First-principles data

compound, space group, system, functional, remark, substitution energy [eV]
monoclinic InGa5N2As4, "Pm, monoclinic", "antimony-for-arsenic substitution (site 3 of 4), on 1 of 8 sublattice sites", DFT (LDA), doubtful: it includes the strain energy of another functional's geometry, 0.8